gaseous MnCp(CO)(NCMe)⁻, quartet, rearranged, anion of: (acetonitrile)(carbonyl)(cyclopentadienyl)manganese by ωB97X-D3(BJ) (remark: a ground state's spin is unsure) -> Hirshfeld charge on the Mn atom 0.18 e, Hirshfeld spin population on the Mn atom 3.35
gaseous MnCp(CO)2(NCMe)⁻, doublet, in loosely held pieces, anion of: (acetonitrile)dicarbonyl(cyclopentadienyl)manganese by ωB97X-D3(BJ) -> Hirshfeld charge on the Mn atom -0.03 e, Hirshfeld spin population on the Mn atom 1.28